DFT results

Si2N2O(110) (Cmc2_1) deposited on WSi2(001) (I4/mmm)
functional: r2SCAN+rVV10
remark: this method missed its lab check
electronic permittivity of the film along the normal: 3.20

HfSiO4(101) (I4_1/amd) deposited on Ir(100) (Fm-3m)
functional: r2SCAN+rVV10
remark: this method missed its lab check
electronic permittivity of the film along the normal: 3.77

ZrO2(210) (Pca2_1) deposited on Co(10-10) (P6_3/mmc)
functional: r2SCAN+rVV10
remark: this method missed its lab check
electronic permittivity of the film along the normal: 5.00

BaF2(111) (Fm-3m) deposited on CoSi2(111) (Fm-3m)
functional: r2SCAN+rVV10
remark: this method missed its lab check
electronic permittivity of the film along the normal: 2.30